Simulation summary

compound	case	theory	remark	result
V_O plus 2 N replacing 2 neighboring O, near the a-HfO2/a-In2O3 heterointerface	6.5 Å into the amorphous In2O3 from interface 1	HISS	one site in one model; a lower structure may be missing; involves a charge at which two N have bonded as N2 or its anion; the defect moves or rebonds away from this site; includes a wider rearrangement of the stack; not checked against measurements	E_pass (N2 and O2 molecular references, < 0 if exothermic) at E_F = E_midgap of amorphous In2O3 -0.19 eV
an O vacancy with 2 N in place of 2 O beside it near the interface of orthorhombic HfO2(100) on amorphous SiO2	0.7 Å into the orthorhombic HfO2 from interface 1	HISS	one site in one model; a lower state of another sort isn't counted; involves a charge at which two N have bonded as N2 or its anion; the defect moves or rebonds away from this site; includes a wider rearrangement of the stack; not checked against measurements	passivation reaction energy (negative if exothermic) exchanging atoms with N2 molecules and O2 molecules (Fermi level at mid-gap of orthorhombic HfO2) 6.60 eV